First-principles data

crystal & theory & remark & forward barrier E$_{a}$,fwd, referenced to the adsorbed reactant [eV] \\
\hline
reaction Ir(C2H4)(Cp)* → Ir(C2H4)* + (Cp)* on Ir(111) & rev-vdW-DF2 & this method missed its lab check; an adsorbate's ring lies on the surface, and has nearly left its metal & 0.35 \\